Calculated properties

formula & symmetry & system & functional & remark & isotropic ¹³⁹La hyperfine coupling a [MHz] & axial ¹³⁹La hyperfine coupling b (A∥ = a + 2b) [MHz] \\
\hline
hexagonal La2O3 & P-3m1 & Zr on La's site next to interstitial H, charge +1, spin 1/2, about C1 symmetry, nucleus: La with 7 O at 2.33 to 2.94 Å and 1 H at 2.71 Å, 2.71 Å from the atom with the most spin & PBEsol on HSE06 geometries & hardly checked against measurements for such a metal; this charge is never the stable one; the isotropic part lacks core polarization & 51.5 & 6.99 \\